Sc2BiO2 (I4/mmm), (101) surface, 10.5 Å film | DFT (r2SCAN) | ⟨dNN⟩: 2.247 Å | distance between the top and bottom atomic planes of the slab: 9.357 Å | shortest interatomic distance: 1.953 Å
(100)-oriented Pd2LaMg2 surface (I4/mmm), d_slab = 10.3 Å | hybrid DFT (HSE06) | E_vac − EF: 3.42 eV
B2 AlRu, Au(Al), 1 in every 16 substituted | DFT (LDA) | DOS near EF (about ±0.4 eV): 0.770 states/eV per atom
PtRu (R-3m), Va(Pt)^{0}, Pt-rich environment, 32 atoms per supercell | DFT (PBEsol) | E_f: 1.60 eV
Sn3Ge2Si2 (P1) | DFT (LDA) | calculated electronic gap between occupied and empty levels: 0.000 eV
Ir2Ti2Y, (100) thin film, thickness ≈ 8 Å, indices referred to the ordered cell | hybrid DFT (HSE06) | calculated VBM–CBM gap: 0.00 eV
NbTaGe (Pnma), In(Ge), 1 in every 8 substituted | optB88-vdW (remark: doubtful: it includes the strain energy of another functional's geometry) | substitutional energy: 1.88 eV
(11-20)-oriented AuScSi surface (P-6m2), d_slab = 4.2 Å | DFT (LDA) | E_vac − EF: 4.57 eV
Ru3Ca2O8 (P1), Sb(Ru) (site 2 of 3), 1 in every 6 substituted | TASK | net magnetic moment of the simulation cell (spin only): 5 Bohr magnetons | maximum site-projected spin moment: 1.574 Bohr magnetons
Rh6In3B2Sn2 (P-62m), Va(Sn)^{0}, 26-atom host supercell | DFT (PBEsol) | DOS near EF (about ±0.4 eV): 0.486 states/eV per atom
(100)-oriented MnLi2TeO6 surface (C2), d_slab = 9.5 Å | DFT (PBEsol) | maximum site-projected spin moment: 2.456 Bohr magnetons
Ga7P3As4 (R3), Cd(Ga) (site 3 of 3), 1 in every 14 substituted | PET-OMAD-S (machine-learned potential) | substitutional energy: 1.13 eV